PBEsol predicts that ordered Sn0.5Si0.5Se2 (C2) (-3% (010) biaxial strain) has an average volume per atom of 29 Å³/atom. PBE predicts that Al2Cu2SbPCl2 (C2) ((100) biaxial strain, ε∥ = +1.6%, ε⊥ = 0) has an elastic strain energy of 3.633 meV/atom and a mean biaxial stress (tension positive) of 1.473 GPa. PBEsol gives Ti2La2O7 (Fd-3m) (lattice fixed to that of La2Zr2O7) a calculated band gap of 2.6 eV. In the lab, unstrained Ti2La2O7 (P21) shows an optical gap of 4.0 eV. PBEsol predicts that FePtPdNi (Pmmm) (-0.75% biaxial strain in the (010) plane) has a magnetic moment of 1.2 μB per atom. SevenNet-l3i5 (machine-learned potential) gives L12 Fe3Pd (Pm-3m) a compression modulus of 143 GPa. r2SCAN gives In2GeSiO7 (Cm) an effective mass of electrons of 0.31 m0. MACE-MPA-0 (machine-learned potential) predicts that SnCo2Ag (F-43m) has a heat of formation of 0.3 eV atom⁻¹. GW (G0W0@PBEsol) predicts that Hf3ZrO8 (Amm2) (+1.6% uniaxial strain along [100]) has a calculated minimum direct band gap of 6.134 eV. PBE+U predicts that NiYSr3O6 (R-3c) has a magnetic moment of 0.1 μB per atom. PBE predicts that Al2ScLaO6 (P4/mmm) has a heat of formation of -3.1 eV atom⁻¹. PBE predicts that ScTaO4 (P-4m2) (remark: doubtful: it includes the strain energy of another functional's geometry) has a heat of formation of -3.0 eV atom⁻¹. PBE+D3(BJ) gives SbGaSeTe2 (R3m) a heat of formation of -0.2 eV atom⁻¹. r2SCAN predicts that Li2SbNbO6 (R-3) has a heat of formation of -2.3 eV atom⁻¹. PBE predicts that InPd (Pm-3m) (under an applied pressure of 6 GPa) has an average volume per atom of 17 Å³/atom. PBEsol predicts that ScYN2 (P2/m) has a crystal density of 5.234 g/cm³ and a ⟨dNN⟩ of 2.337 Å. HSEsol gives ordered Ge0.3Si0.7 (R3m) (+1.6% (010) biaxial strain) a calculated band gap of 0.8 eV. Experiment gives Ge0.3Si0.7 (alloy, amorphous) an optical gap of 1.55 eV (film, hydrogenated (a-Si1-xGex:H), glow discharge). rev-vdW-DF2 predicts that NiFeCl4 (C2/m) has an average volume per atom of 20 Å³/atom. MACE-MPA-0 (machine-learned potential) gives NbSb2 (C2/m) (+1.6% (010) biaxial strain) an elastic strain energy of 6.407 meV/atom and a mean biaxial stress (tension positive) of 2.783 GPa. PET-OMat-S (machine-learned potential) predicts that Ni3Co3Fe2 (P-4m2) (-2% (001) biaxial strain) has an elastic strain energy of 5.525 meV/atom and a mean biaxial stress (tension positive) of -4.209 GPa. WC predicts that Pb2Ti2P3Cl3 (P-6m2) (remark: doubtful: it includes the strain energy of another functional's geometry) has a heat of formation of -0.6 eV atom⁻¹. HSE06 gives VNa3O4 (I-42m) a calculated band gap of 5.5 eV. PBE gives ZnPdSrGe2 (I-4m2) (uniaxial [100] strain of -1.5%) a c of 10.80 Å, a crystal density of 6.644 g/cm³, a ⟨dNN⟩ of 2.718 Å, a shortest Zn–neighbor distance in the first coordination shell of 2.566 Å, a largest Zn–ligand distance in the first coordination shell of 2.591 Å and an average lateral strain of 0.354 %. LDA predicts that ordered Si0.375Ge0.625 (Pmm2) (-0.75% (100) biaxial strain) has a calculated minimum direct band gap of 0.473 eV. PBEsol gives Al3In2Y3N8 (Cm) (remark: doubtful) a hole effective mass (harmonic mean over directions) of 0.729 m0. B3PW91 gives ordered Sc0.5In0.5N (Pmn21) (uniaxial [001] strain of +0.8%) a calculated minimum direct band gap of 2.889 eV. PBEsol predicts that ReW7 (P-4m2) has a heat of formation of 0.1 eV atom⁻¹. HSEsol predicts that VTiPb2O6 (P4/mmm) has a calculated band gap of 0.0 eV. PBEsol predicts that Ca2RbAsSe (I-4m2) has a hole effective mass (harmonic mean over directions) of 1.210 m0. PBE predicts that TaTi3Si8 (Cm) has an average volume per atom of 15 Å³/atom. PBE+U predicts that NiCrO3 (R-3) has a heat of formation of -1.7 eV atom⁻¹. PET-OMat-S+D3(BJ) (machine-learned potential) gives WMoS2Se2 (P-6m2) (+2% uniaxial strain along [1-100], other dimensions held) a lowest zone-centre optic mode frequency (negative when imaginary) of 22.44 1/cm. LDA gives wurtzite AlN (P63mc) (remark: doubtful: it includes the strain energy of another functional's geometry) a ΔE (vs. P63/mmc phase) of -90.59 meV/atom.